{"formula": "O2 as a molecular interstitial in a low-density model of amorphous InGaZnO4 at 5.53 g/cm³", "case": "void-adjacent site where it sits as triplet O2 in charge state 0, neither O bonded to a metal, EF at the CBM, relative to O2 gas", "xc": "DD-PBE0", "remark": "a learned potential made the glass; not checked against measurements, and a related check on crystals missed; without dispersion; one site in one model; includes a lasting rearrangement of the glass", "formation energy (charge -1) [eV]": -0.42, "formation energy (charge -2) [eV]": -0.88}
{"formula": "wurtzite GaN", "sg": "P63mc", "case": "Ni on Ga's site, charge 0, spin 3/2, about C3v symmetry", "xc": "r2SCAN on HSE06 geometries", "net spin on all the Ga atoms [electrons]": 0.06, "net spin on all the N atoms [electrons]": 1.10, "net spin on all the Ni atoms [electrons]": 1.84}
{"formula": "V2N", "sg": "P-31m", "case": "Cu on V's site", "xc": "PBEsol on r2SCAN geometries", "remark": "not checked against measurements", "solution energy (against bulk Cu and bulk V) [eV]": 2.81}
{"formula": "α-quartz SiO2", "sg": "P3221, trigonal", "case": "boron interstitial, charge +2, spin 1/2, about C1 symmetry, nucleus: B with 3 O at 1.48 to 1.54 Å and 1 Si at 2.33 Å, part of the defect and with the most spin", "xc": "DD-PBE0 on HSE06 geometries", "remark": "this charge is never the stable one", "isotropic ¹¹B hyperfine coupling a [MHz]": 671, "axial ¹¹B hyperfine coupling b (A∥ = a + 2b) [MHz]": 42.7, "quadrupole coupling eQVzz/h of ¹¹B [MHz]": -1.98, "net spin on the atom (in its Voronoi cell) [electrons]": 0.739}
{"formula": "O-for-N substitution in the TiN(001)/a-HfO2/TiN(001) stack", "case": "in the electrode, 4.2 Å from interface 1, coordinated by 6 Ti, 8.6×10¹³ cm⁻²", "xc": "LAK", "remark": "one site in one model; only its sign was checked against measurements", "shift of the electron barrier (positive if the effective work function rises) [eV]": 0.00}
{"formula": "hydroxylated wurtzite ZnO(0001) with 5.6 bridging OH per nm², in which 5.5 OH per nm² have been swapped for F", "case": "1.08 nm² surface cell", "xc": "HSE06//r2SCAN+rVV10", "remark": "the polar slab has an unscreened field", "shift of the vacuum level from the unmodified surface (against the potential deep in the slab) [eV]": 2.66}
{"formula": "BMe3 adsorbed on bare C54-TiSi2(001)", "case": "coverage 0.64 × 10¹⁴ cm⁻², molecular state", "xc": "r2SCAN+rVV10", "remark": "the thin slab distorts; the surface is metastable, as it has a lower form; a bond of the surface opens", "net Bader charge on the adsorbate [e]": -0.54, "work function change on adsorption [eV]": -0.13}
{"formula": "otherwise H-passivated Si(001)-2×1 surface", "case": "reaction SnH4(g) → SnH3* + H* (dissociative adsorption) at the two atoms of one dimer (bare Si and bare Si), 2.36 nm² surface cell", "xc": "RPBE//r2SCAN+rVV10", "remark": "r2SCAN+rVV10 missed its lab check on barriers; a lower path may exist", "activation barrier (from the adsorbed state) [eV]": 0.02, "transition-state energy (relative to the separated reactants) [eV]": -0.08, "reverse barrier [eV]": 1.99}